{"compound": "CdAl4As4S", "space_group": "R3m", "method": "the study of doping limits (r2SCAN, against HSE06's band edges)", "n-type pinning energy below the CBM [eV]": 0.56, "VBM-referenced Fermi energy at the hole-doping limit [eV]": 0.46, "larger of the n-type and p-type doping limits [eV]": 0.56}
{"compound": "La2Te2S", "space_group": "R-3m", "method": "the study of doping limits (r2SCAN+rVV10, against HSE06's band edges)", "n-type pinning energy below the CBM [eV]": -0.47}
{"compound": "CuCd2GaS4", "space_group": "Cm", "method": "the study of doping limits (r2SCAN, against HSE06's band edges)", "n-type pinning energy below the CBM [eV]": 0.41, "VBM-referenced Fermi energy at the hole-doping limit [eV]": 0.23}
{"compound": "ordered Mg0.25Hg0.75Se", "space_group": "P-43m", "method": "the study of doping limits (r2SCAN+rVV10, against HSE06's band edges)", "n-type pinning energy below the CBM [eV]": -0.57, "VBM-referenced Fermi energy at the hole-doping limit [eV]": 0.08}
{"compound": "Pr2MgPdO6", "space_group": "P2_1/c", "method": "the study of doping limits (r2SCAN, against HSE06's band edges)", "n-type pinning energy below the CBM [eV]": 1.09, "VBM-referenced Fermi energy at the hole-doping limit [eV]": 0.95}
{"compound": "NaLi5Ga7AlSb2Te12", "space_group": "P1", "method": "the study of doping limits (r2SCAN, against HSE06's band edges)", "n-type pinning energy below the CBM [eV]": 0.71, "VBM-referenced Fermi energy at the hole-doping limit [eV]": 0.62, "lesser of the p-type doping limit above EV and the n-type doping limit below EC [eV]": 0.62}
{"compound": "GeSi", "space_group": "R-3m", "method": "the study of doping limits (r2SCAN, against HSE06's band edges)", "n-type pinning energy below the CBM [eV]": -0.97, "VBM-referenced Fermi energy at the hole-doping limit [eV]": -1.74}
{"compound": "CuTh2Nb3O12", "space_group": "C2/c", "method": "the study of doping limits (r2SCAN, against HSE06's band edges)", "n-type pinning energy below the CBM [eV]": 2.18}
{"compound": "Hf2Sn3O10", "space_group": "Cmmm", "method": "the study of doping limits (r2SCAN, against HSE06's band edges)", "n-type pinning energy below the CBM [eV]": -1.33}
{"compound": "CsCdZn3Ga3Al2Te3Se9", "space_group": "P1", "method": "the study of doping limits (r2SCAN+rVV10, against HSE06's band edges)", "n-type pinning energy below the CBM [eV]": 0.96, "VBM-referenced Fermi energy at the hole-doping limit [eV]": 0.97, "lesser of the p-type doping limit above EV and the n-type doping limit below EC [eV]": 0.96}
{"compound": "Ca2AgTaO6", "space_group": "P2_1/m", "method": "the study of doping limits (r2SCAN, against HSE06's band edges)", "n-type pinning energy below the CBM [eV]": -0.77, "VBM-referenced Fermi energy at the hole-doping limit [eV]": 1.34}
{"compound": "SbB4Br4", "space_group": "P4/nnc", "method": "the study of doping limits (r2SCAN+rVV10, against HSE06's band edges)", "n-type pinning energy below the CBM [eV]": 1.60}